Calculated properties

When triclinic TlW(PO4)2 (P-1, #2) is calculated with r2SCAN+U, the net magnetic moment is 0.08 μB per atom.
When orthorhombic Ti2VO4 (Fdd2, #43) is calculated with HSE06, the calculated least direct gap is 1.58 eV.
When rhombohedral NaBa3RhO6 (R-3c, #167) is calculated with r2SCAN, the calculated whole band gap of the insulating spin is 2.76 eV.
When orthorhombic thulium sesquitelluride (Fddd, #70) is calculated with HSE06 (remark: 4f levels left out), the calculated least direct gap is 1.09 eV, the calculated band gap with spin-orbit coupling is 0.76 eV and the calculated least direct gap with spin-orbit coupling is 0.76 eV.